Simulation summary

GaNW₃ [Pm3̄m, cubic] was studied in DFT (PBE), where its density of states within about 0.4 eV of the Fermi energy equals 0.464 states/eV per atom.
V_{Nb}× (site 2 of 2) in C₄Nb₃Zr [R3̄m, rhombohedral] (supercell of 32 atoms) was studied in DFT (PBEsol), where its density of states within about 0.4 eV of the Fermi energy equals 0.290 states/eV per atom.
Hg_{Al} (next to 8 Rh) in Al₅IrRh₄ [P4/m, tetragonal] (1 in every 15 substituted) was studied in DFT (PBE), where its density of states within about 0.4 eV of the Fermi energy equals 0.250 states/eV per atom.
ordered Hf₀.₅Ti₀.₅N [P4/mmm, tetragonal] was studied in DFT (PBE), where its density of states within about 0.4 eV of the Fermi energy equals 0.414 states/eV per atom.
Ge₄InLa₄Sn [P4/m, tetragonal] was studied in DFT (PBE), where its density of states within about 0.4 eV of the Fermi energy equals 0.484 states/eV per atom.
Within DFT (PBEsol), Co6NiPdSi8 [R3] is found to have a density of states within about 0.4 eV of the Fermi energy of 0.354 states/eV per atom and a formation energy referenced to the R3 phases of Co₃NiSi₄ and Co₃PdSi₄ of 1.360 meV per atom.
Ag₅O₆Pb₂ [P3̄1m, trigonal] was studied in DFT (PBEsol), where its density of states within about 0.4 eV of the Fermi energy equals 0.109 states/eV per atom.
ZrTiN2 [R-3m] was studied in TPSS, where its density of states within about 0.4 eV of the Fermi energy equals 0.409 states/eV per atom.
Within DFT (PBEsol), fcc Cu is found to have a density of states within about 0.4 eV of the Fermi energy of 0.321 states/eV per atom, a Hill shear modulus of 60.26 GPa, an E_Hill of 161.5 GPa, a stiffness matrix element C11 of 209.5 GPa, a stiffness matrix element C12 of 147.5 GPa and a stiffness matrix element C44 of 93.83 GPa. Experimentally, Cu (Fm-3m) has a shear modulus of 48.3 GPa (fcc), a Young's modulus of 117 GPa (bulk material), a C11 of 176.2 GPa (single crystal, extrapolated to 0 K), a C12 of 121.4 GPa (fcc) and a C44 of 75.4 GPa (single crystal, 298 K, adiabatic).
A neutral W vacancy in MgW [Cmmm] (under -1.5% of biaxial strain in the (001) plane, 36-atom cell) was studied in DFT (PBEsol), where its density of states within about 0.4 eV of the Fermi energy equals 0.613 states/eV per atom.
Al₅As₃GaN₃ [P3m1, trigonal] was studied in PBE+D3, where its density of states within about 0.4 eV of the Fermi energy equals 0.081 states/eV per atom.
Taᵢ× in NTa₂ [P3̄1m, trigonal] (supercell of 27 atoms) was studied in DFT-LDA, where its density of states within about 0.4 eV of the Fermi energy equals 0.444 states/eV per atom.